At the DFT-r2SCAN level, the point defect Bi(Ga) in zinc-blende GaP (F-43m) shows a Bader charge of the Bi atom (defect charge +2) of 0.80 e, a Bader charge of the Bi atom (defect charge +1) of 0.81 e and a Bader charge of the Bi atom (defect charge 0) of 0.82 e.